Calculated properties

compound & symmetry & case & theory & remark & result \\
\hline
hexagonal-diamond Ge & P63/mmc & Sb substituting for Ge, under +1.5% of biaxial strain in the (0001) plane, 25% Sb & PBEsol & - & lattice constant a 4.068 Å; lattice constant c 7.389 Å; mean distance from the doped site to its 4 nearest neighbours 2.705 Å; change in volume per atom 12.47 % \\
TaWSSe$_3$ & P3m1 & - & PBE & doubtful: the average over energy may be far from the value at the Fermi level itself, and can even change the other way & density of states within about 0.4 eV of the Fermi level 0.353 states/eV per atom \\
Ta$_2$AsP (010) & Imm2 & slab thickness = 5.1 Å & PET-OMAD-S (machine-learned potential) & - & surface energy 2.73 J/m2 \\
NbWSe$_4$ & Pmmn & free-standing 2D crystal, 2-layer slab & r2SCAN+rVV10 & - & density of states within about 0.2 eV of the Fermi level 0.499 states/eV per atom \\